First-principles data

1. CdNaO4P in I-4, No. 82: DFT-PBEsol shear modulus (Hill average) 15.75 GPa, Young's modulus (Hill average) 42.93 GPa, elastic constant C11 80.10 GPa, elastic constant C12 40.04 GPa, elastic constant C13 43.71 GPa
2. LiSr2CuO4 in P4/mmm, on the lattice of LiSr2AgO4: DFT-r2SCAN (remark: without LO-TO splitting) highest zone-center phonon 544 cm⁻¹
3. Cs3Pd2RbSe4 in C2, No. 5: DFT-HSE06 calculated band gap 1.87 eV
4. Al2CO in R-3m, No. 166, +1.5% biaxial strain in the (10-10) plane: PET-OMat-S (machine-learned potential) volume 10.4 Å³ per atom
5. AsAuSr in P-6m2, No. 187, on the lattice of SrAuP: DFT-PBEsol density of states within about 0.2 eV of the Fermi level 0.301 states/eV per atom, mean Fermi velocity 4.328 10⁵ m/s
6. Hf2NbO8Sn in Cmm2, No. 35: DFT-HSE06 volume 12.3 Å³ per atom
7. SSnTe2Tl2 in P3m1, No. 156: DFT-HSE06 (remark: without LO-TO splitting) highest zone-center phonon 171 cm⁻¹
8. AgGaNi2 in P4/mmm, No. 123: PET-OMat-S (machine-learned potential) volume 13.2 Å³ per atom